First-principles data

1. Ge(100)(2×1) with 0.5 ML SH and 0.5 ML H paired on each dimer, with SH confined to one side of the row, surface Ge atom (bonded to H and 3 Ge; 2.1 Å below the surface's top heavy atom; one of 4 alike): r²SCAN+rVV10 r(Ge-H) 1.54 Å, length of the shortest germanium–germanium bond 2.45 Å, maximum Ge–Ge bond length 2.51 Å